Simulation summary

[DD-RSH-CAM] luzonite Ga0.75Al0.25As, Ru_Ga center, atomically ordered alloy: shortest Ru–As bond length, q = -2 = 2.44 Å, Ru displacement from the ideal lattice site, charge state -2 = 0.00 Å